Simulation summary

crystal & symmetry & functional & equilibrium volume V$_0$ from a machine-learned potential [Å3/atom] & MLIP formation energy [eV/atom] & ΔE above competing phases (ML potential) [meV atom⁻¹] \\
\hline
Li$_2$Ag$_2$SiTe$_4$ & I$\bar{4}$2m & the learned potential PET-MAD, at its own relaxed structure and not DFT's & 29.48 & -0.449 & 31 \\